| Compound | Symmetry | System | Theory | Remark | Lowest thermodynamically stable charge state [e] |
|---|---|---|---|---|---|
| hexagonal CdS | - | Si_i | r2SCAN+rVV10 with HSE06 band edges | a further charge may be stable; a lower state may be missing | 0.00 |
| hafnium oxide (HfO2) | Pca21, No. 29 | Nb_Hf | DD-RSH-CAM | the carriers may be the host's own; a charge may not be stable; this method missed its lab check | -5 |
| 4H-SiC | - | Au_i | DD-RSH-CAM | a lower state may be missing; this method missed its lab check | -1 |
| anatase TiO2 | - | Mn_i | DD-RSH-CAM | a lower state may be missing; a further charge may be stable; this method missed its lab check | 0.00 |
| Si2ON2 | Cmc21 | B on N's site | r2SCAN with HSE06 band edges | a further charge may be stable | -2 |
| alpha-SnO | - | Ta_Sn | DD-RSH-CAM | a further charge may be stable; this method missed its lab check | 0.00 |
| alpha-AlF3 | - | Mg_i | r2SCAN with HSE06 band edges | a further charge may be stable; a lower state may be missing; the guest may have taken a host atom's site | 0.00 |
| zinc telluride (ZnTe) | - | Sn_Zn | DD-RSH-CAM | a charge may not be stable; a further charge may be stable | -2 |
| 2H-WSe2 | - | Pd_W | r2SCAN+rVV10 with HSE06 band edges | a charge may not be stable | -2 |
| HfZrO4 | P-1 | W on Hf's site, an ordered alloy | r2SCAN with HSE06 band edges | a charge may not be stable; the carriers may be the host's own | -2 |
| aluminum arsenide (AlAs) | - | Sn_As | r2SCAN with HSE06 band edges | this method missed its lab check | -1 |
| bixbyite Y2O3 | - | Al_i | DD-RSH-CAM | a lower state may be missing; the carriers may be the host's own; a charge may not be stable; this method missed its lab check | -1 |